Simulation summary

r²SCAN run on Sb-site-doped InSb (F-43m) with 2.3×10²⁰ Te atoms per cm³ (1.56% of that sublattice), periodic array of neutral dopants, at the undoped r2SCAN+rVV10 lattice, no spin-orbit coupling (remark: not checked against measurements) finished: height of the Fermi level above the conduction band bottom for rigid-band doping of the pure crystal to the same free-electron density = 0.842 eV, density of states at the Fermi energy for a rigid-band model of the pristine host with equal electron density = 1.9e+21 per eV per cm³
r2SCAN with half a core hole run on amorphous InZnO_x (In/Zn = 1/1), O atom (neighbours In at 2.03 Å (which has 4 O), In at 2.23 Å (5 O), In at 2.30 Å (6 O), In at 2.32 Å (6 O)), defect-free, quenched sample 6, 1 eV broadening, energy scale calibrated to ZnO's measured peak (remark: such values missed their lab check; a learned potential made the glass) finished: energy position of peak 5 of 5 in the O K-edge X-ray absorption near-edge structure = 544.0 eV
r²SCAN run on Ti (space group P63/mmc), Li migration by the interstitial mechanism (remark: not checked against measurements; a lower path may be missing) finished: formation energy of the highest transition state for Li migration, referenced to bulk Li = 2.98 eV
RPBE//rev-vdW-DF2 run on an adlayer of SiH on Rh(100), 1.16 nm² cell finished: integral formation energy per adsorbate at 0.9 nm⁻², SiH4(g)/H2(g) references = -2.11 eV, integral formation energy per adsorbate at 5.2 nm⁻², SiH4(g)/H2(g) references = -2.18 eV, integral formation energy per adsorbate at 7.7 nm⁻², SiH4(g)/H2(g) references = -2.15 eV, integral formation energy per adsorbate at 10.3 nm⁻², SiH4(g)/H2(g) references = -1.97 eV, integral formation energy per adsorbate at 12.0 nm⁻², SiH4(g)/H2(g) references = -1.76 eV, integral formation energy per adsorbate at 13.8 nm⁻², SiH4(g)/H2(g) references = -1.54 eV
PBEsol on HSE06 geometries run on zinc-blende GaAs, substitutional S impurity at the As site next to a Ga vacancy defect (S_As–Vac_Ga), charge 0, spin 1, about Cs symmetry (remark: the ground state is unsure) finished: total arsenic spin population = 1.63 electrons, total gallium spin population = 0.36 electrons, total sulfur spin population = 0.01 electrons
CCSD(T)//ωB97X-D3(BJ) run on reaction IrCl3(g) + SiH2Cl2(g) → Ir(SiHCl2)Cl2(g) + HCl(g) (remark: not checked against measurements; a large T1 diagnostic; strong spin-orbit coupling is left out; its basis overbinds saddles with such heavy atoms, so the barrier is probably too low) finished: enthalpy of the transition state at 298 K relative to the separated reactants for step 1 of 2 on the triplet pathway = -83.0 kJ/mol
ωB97X-D3(BJ) run on TS of the protolysis WHCl5(g) + H2(g) → WH2Cl4(g) + HCl(g), singlet path finished: length of the breaking W–Cl bond = 2.61 Å, MBO(W–Cl) for the breaking bond = 0.55, H–H distance of the bond being broken = 1.07 Å, MBO of the breaking H–H bond = 0.30, forming W–H bond length = 1.82 Å, Mayer bond order between the bond-forming W and H atoms = 0.57
ωB97M-V/C-PCM//B3LYP-D4 run on attack of water that breaks the Si–Si bond of the SiGe cluster model SiF3-Si(SiH3)2GeH3 in the aqueous phase, 3 further explicit waters, in pure water, associative path (remark: this method missed its lab check) finished: Gibbs free energy of association of the separated reactants into the reactant complex at 25 °C = 27.6 kJ/mol, G(TS1) − G(separated reactants) for Si–O bond formation with H transfer at 25 °C = 57.4 kJ/mol, G_rel of the intermediate (adduct, 25 °C, separated reactants as reference) = 24.9 kJ/mol, free energy of the second transition state (Si–Si bond breaking, 2 hydrogen transfers) with respect to the isolated reactants at 25 °C = 86.0 kJ/mol, free energy of the product complex with respect to the isolated reactants at 25 °C = -67.9 kJ/mol
PBEsol ΔSCF on r2SCAN+rVV10 geometries run on bare wurtzite ZnO(10-10), surface Zn atom (bonded to 3 O, and to F of the adsorbate; level with the adsorbate-free surface's top heavy atom; Zn-O 1.89 to 2.02 Å, Zn-adsorbate F 2.07 Å) beside reacted HF (split into F (on Zn) and H (on O)), coverage 0.75 per nm² (remark: its lab check passed, but had no case like this; its calibration, in a metal, may not carry over; other products may be lower) finished: BE(Zn 2p3/2) relative to E_vac of the surface prior to adsorption (single-line experimental calibration) = 1026.30 eV
HSE06 (partly with r2SCAN force constants) + T-matrix and Boltzmann transport run on ZnInGaO4 (space group R3m, rhombohedral), substitutional Ce impurity at the In site (Ce_In), ordered model, charge +1, no free-carrier scattering, 1e20 defects/cm³, 300 K, relaxation-time approximation (remark: the same calculation in r2SCAN missed its lab check on dopants that give free carriers; the defect's scattering is probably a little low; the real, disordered material conducts heat much less well) finished: ν at 50% cumulative κ_L = 1.7 THz, cutoff phonon mean free path for 50% accumulation of κ_lat = 170 nm
PW6B95-D3(BJ)//ωB97X-D3(BJ) run on product complex of the gas-phase protolysis MnCp2 + CH3OH → Mn(CH3O)Cp + CpH, sextet (remark: not checked against measurements; a ground state's spin is unsure) finished: enthalpy at 298 K with respect to the infinitely separated reactants = 14.0 kJ/mol
RPBE//rev-vdW-DF2 run on the reaction Al(CH2CHCH2)Cl2* → Al(CH2CHCH2)Cl* + Cl* on Al-terminated Ni2Al3(10-11) finished: forward barrier E_a,fwd, referenced to the adsorbed reactant = 0.08 eV, E_TS − E(gas-phase reactant) = -1.52 eV
r2SCAN+rVV10 run on α-cristobalite SiO2(101) surface with 4.9 single silanol groups/nm², reaction O-B(NMe2)2* + H2O → O-B(NMe2)(OH)* + HNMe2 (co-reactant's ligand exchange; following O-H* + B(NMe2)3 → O-B(NMe2)2* + HNMe2; the grafted B is bonded to one O of the surface), 1.63 nm² cell (remark: so low a frequency is only rough) finished: lower bound for the imaginary frequency ν‡ at the saddle point = 140 cm^-1
LAK on r2SCAN geometries run on amorphous In-Ga-Zn oxide (In:Ga:Zn = 3:1:2), Zn atom (bonded to 4 O; 2.67 Å from the defect) at interstitial H (charge -1; as a hydroxyl; nearest metals In at 2.5 Å, In at 2.6 Å, Zn at 2.6 Å, Zn at 2.7 Å and Zn at 2.7 Å) (remark: such values missed their lab check; a learned potential made the glass; metals trap two of the electrons, and in HSE06 such forms are almost never as stable as charge +1; includes a lasting rearrangement of the glass) finished: ⁶⁷Zn quadrupole coupling constant (C_Q) = -21.8 MHz
HSE06 on r2SCAN+rVV10 geometries run on antipolar orthorhombic (Pbca) ZrO2 with S on 3.12% of the anion sites, stress-free, Zr32O62S2 cell (remark: not checked against measurements) finished: energy above the polar orthorhombic phase (Pca2_1) = -17.4 meV per formula unit
rev-vdW-DF2 run on Se-site Ta in free-standing 2H-WSe2 single layer (remark: such values missed their lab check) finished: (+/0) thermodynamic transition level above the valence band edge = 0.87 eV, (+/0) thermodynamic transition level below the conduction band edge = 0.73 eV, (+1/0) transition level referenced to vacuum = -4.45 eV, (0/-) thermodynamic transition level above the valence band edge = 1.56 eV, (0/-) thermodynamic transition level below the conduction band edge = 0.04 eV, (0/-1) transition level referenced to vacuum = -3.76 eV